We ran PBE+D3 on monoclinic GeSiAs2Cl2 (C2, no. 5) (+2.25% biaxial strain in the (001) plane) and found that its volume per atom is 31.2 Å³/atom.